compound	symmetry	case	method	Sn Mössbauer isomer shift with respect to CaSnO3 or SnO2 [mm/s]	Sn quadrupole splitting [mm/s]	principal EFG component Vzz at the Sn site [×10²¹ V/m²]	asymmetry parameter η of the Sn EFG tensor
Eu1 I6 Sn2	R-3m	119Sn Mössbauer spectrum	r2SCAN+rVV10	4.06	-0.08	0.95	0.00
C9H13N3OSSn	P21	119Sn Mössbauer spectrum	r2SCAN+rVV10	1.40	-3.98	48.0	0.04
Co3 Sn1 Ti2	P-3m1	119Sn Mössbauer spectrum	r²SCAN	1.19	-0.14	1.65	0.00
Ba3 Pd7 Sn2	R-3m	119Sn Mössbauer spectrum	r²SCAN	1.81	1.00	-12.1	0.00